First-principles data

* near-interface regular Hf–O bond, a-HfO₂ on a-In₃GaZn₂O₈, 0.8 Å into the amorphous HfO2 from interface 1, total charge 0, reaction: Hf-O + H2 → Hf-H + H-O: r²SCAN (remark: one path at one site in one model; not checked against measurements) energy of the initial state relative to the neutral site alone and H2 in the gas 1.00 eV, energy of the transition state relative to the neutral site alone and H2 in the gas 1.54 eV, energy of the final state relative to the neutral site alone and H2 in the gas 1.10 eV
* O at the Σ5 symmetric tilt grain boundary on the (310) plane with [001] tilt axis in fcc Cu, one solute atom per 0.81 nm²: GGA-PBEsol (remark: only its sign in r2SCAN was checked against measurements) Rice-Wang change in the work of separation per solute atom (negative if embrittling) (solute at its most stable site on either fracture surface) -1.25 eV
* the gas-phase abstraction Ru(CH2CHCHCH2)(PhEt) + OH → Ru(cyclo[C(CH2CH2)CHCHCHCHCH])(CH2CHCHCH2) + H2O, PhEt: ethylbenzene: ωB97X-D3(BJ) Hirshfeld charge on the Ru in the first product 0.32 e, O-H distance (new bond in the second product) 0.96 Å, O-H Mayer bond order (new bond in the second product) 1.00, Hirshfeld charge on the O in the second product -0.33 e
* Ruddlesden–Popper (RP) compound Ba₃Zr₂O₇, stress-free, space group Cmcm, the ideal Ruddlesden-Popper cell's axes a ≤ b, single domain at 0 K and fixed strain: GGA-PBEsol (remark: not checked against measurements; functionals give different space groups) permittivity between fields of ±1 MV/cm (along b) 51.3, polarization induced by 1 MV/cm (along b) 4.46 μC/cm², energy density stored at 1 MV/cm (along b) 2.20 J/cm³